DyAgCu4 (F-43m): calculated and measured properties

Lattice constant a. Calculations give 7.03 Å with PBEsol. Experiment gives 7.112 Å (AuBe5 type, powder, X-ray diffraction).

Net moment. Calculations give 0.822 μB/atom with r2SCAN, 0.794 μB/atom with OFR2, 0.81 μB/atom with PBEsol, 0.862 μB/atom with PBEsol+U and 0.791 μB/atom with PBEsol+SOC. Measurements give 1.47 μB (saturation moment per atom, AuBe5 type, polycrystal, 4.2 K, extrapolated to infinite field, Faraday magnetization).